DFT results

the reaction cyclo[CH(O)CHCH2CH2CHCH]* → chd* + O* on Rh(100), chd: 1,3-cyclohexadiene; harmonic transition-state theory on r²SCAN+rVV10//rev-vdW-DF2 (remark: the same calculation in rev-vdW-DF2 missed its lab check on barriers); 200 °C forward rate constant, log10(k/s⁻¹): 3.7; 300 °C forward rate constant, log10(k/s⁻¹): 5.4; 400 °C forward rate constant, log10(k/s⁻¹): 6.6; log10(k_rev/s⁻¹) at 300 °C, per site at unit coverages: -2.4
reaction MoO(PhMe)* → MoO* + PhMe* on Mo(110); harmonic transition-state theory on rev-vdW-DF2 (remark: this method missed its lab check on barriers; an adsorbate's ring lies on the surface, and has nearly left its metal; the saddle has no imaginary mode on a rigid slab); 200 °C forward rate constant, log10(k/s⁻¹): 3.3; 300 °C forward rate constant, log10(k/s⁻¹): 5.0; 400 °C forward rate constant, log10(k/s⁻¹): 6.2